compound, space group, system, functional, result
orthorhombic ZnGeN2, -, N 1s core electrons, HSE06, core-level binding energy referenced to the VBM 394.82 eV
rhombohedral β-CuSCN, -, "C 1s core electrons, reference: graphite, in space group 194", r2SCAN, core-level binding energy referenced to the VBM 285.78 eV; ΔBE 1.38 eV; initial-state shift 0.98 eV; core-hole screening contribution to the binding energy shift 0.39 eV
Mg2TiO4, P4122, Mg 2p3/2 core level, HSE06, core-level binding energy referenced to the VBM 46.44 eV
antifluorite Mg2Ge, "Fm-3m, #225", Ge 3d5/2 core electrons, HSE06, core-level binding energy referenced to the VBM 28.12 eV
VO2(A), "P4/ncc, #130", O 1s core electrons, HSE06, core-level binding energy referenced to the VBM 527.79 eV
AgMg2GaTe4, "I-42m, #121", "Te 3d core electrons, reference: NiTe2, in space group 164", r2SCAN, core-level binding energy referenced to the VBM 572.07 eV; ΔBE -0.55 eV; initial-state shift -1.66 eV; core-hole screening contribution to the binding energy shift 1.11 eV
WMoS4, "Amm2, #38", "Mo 3d core electrons, reference: molybdenum, in space group 229", r2SCAN, core-level binding energy referenced to the VBM 228.69 eV; ΔBE 0.79 eV; initial-state shift 0.49 eV; core-hole screening contribution to the binding energy shift 0.31 eV
delafossite AgRhO2, "R-3m, #166", "O 1s core electrons, reference: IrO2, in space group 136", r2SCAN, core-level binding energy referenced to the VBM 529.79 eV; ΔBE -0.21 eV; initial-state shift -0.51 eV; core-hole screening contribution to the binding energy shift 0.30 eV
pyrochlore Sc2Si2O7, "Fd-3m, #227", "Si 2p core electrons, reference: silicon, in space group 227", r2SCAN, core-level binding energy referenced to the VBM 100.01 eV; ΔBE 1.22 eV; initial-state shift -0.50 eV; core-hole screening contribution to the binding energy shift 1.72 eV
PbZrO3, Pbam, Pb 4f7/2 core level, HSE06, core-level binding energy referenced to the VBM 134.94 eV
half-Heusler NbRuSb, F-43m, "Ru 3d core level, reference: ruthenium, in space group 194", r2SCAN, core-level binding energy referenced to the VBM 279.27 eV; ΔBE -0.73 eV; initial-state shift -1.23 eV; core-hole screening contribution to the binding energy shift 0.50 eV
MgInMoO4, "Imma, #74", Mo 3d5/2 core electrons, r2SCAN+U, core-level binding energy referenced to the VBM 229.12 eV